Compound & Space group & System & Functional & Distance from the Sn atom to its nearest neighbour, Te (charge -1) [Å] & Displacement of the Sn atom from the lattice site (charge -1) [Å] \\
\hline
rhombohedral antimony telluride & R$\bar{3}$m & Sn atom occupying a Sb lattice site & DD-RSH-CAM & 3.06 & 0.03 \\